First-principles data

PbAs2O6 (P-31m, trigonal), at 7.5 GPa; GGA-PBEsol; static dielectric constant ε_0: 14.3
CaGeSeO6 (P312, trigonal); GGA-PBEsol; static dielectric constant ε_0: 10.4